First-principles data

HfRuNiSi2 in I-4m2, neutral Ru-on-Hf antisite, 25-atom cell, from the pure elements / LDA (remark: doubtful: it includes the strain energy of another functional's geometry) / formation energy: 3.25 eV
chromium carbide Cr23C6 in Fm-3m, Pb_Cr (4-fold site), 1/23 substitution / optB86b-vdW / density of states within about 0.4 eV of the Fermi level: 0.933 states/eV per atom